Compound; Symmetry; Theory; Result
CaScGa; Pnma, orthorhombic; r2SCAN meta-GGA; "number of 3d electrons per scandium atom in filled states 1.7; occupied Sc 3d band center relative to the valence band maximum -1.03 eV; number of 4s electrons per gallium atom in filled states 1.4; occupied Ga 4s band center relative to the valence band maximum -5.88 eV; number of 4p electrons per gallium atom in filled states 3.4; occupied Ga 4p band center relative to the valence band maximum -1.16 eV"
Nb2CoPt5; Amm2, orthorhombic; r2SCAN meta-GGA; cell volume per atom 15 A^3/atom